DFT (PBEsol) predicts that randomly placed Si vacancies in Ta2Si (I4/mcm) (6.2 per 100 lattice sites, or 19% of the Si sites) has a N(E_F) of 0.68 states/(eV atom).
HSE06 on r²SCAN geometries gives an O atom (neighbours Ga at 1.88 Å (which has 3 O), Zn at 2.07 Å (4 O), Zn at 2.08 Å (4 O), In at 2.20 Å (5 O); 2.66 Å from the defect) at an O vacancy (charge +1; the missing O was bonded to 1 In, 1 Ga and 2 Zn; nearest metals Ga at 1.8 Å, In at 2.0 Å, Zn at 2.1 Å, Zn at 2.1 Å and Zn at 3.5 Å) in In-Ga-Zn oxide (amorphous, 1:3:6 metal atomic ratio) (remark: a learned potential made the glass; this form is never the stable one in HSE06) a s contribution to the local spin moment in the PAW sphere of 0.009 electrons and an atomic p spin population (PAW sphere) of 0.055 electrons.